Computed values

| compound | symmetry | system | functional | remark | energy change per interstitial atom on starting instead at the ML-potential-chosen site [eV] |
|---|---|---|---|---|---|
| Al3Sc | Pm-3m | H atoms randomly occupying interstitial sites, 5.8 per 100 lattice sites, begun on the site that a DFT search chose | r²SCAN on PBEsol geometries | the interstitials may not be on their most stable site | -0.02 |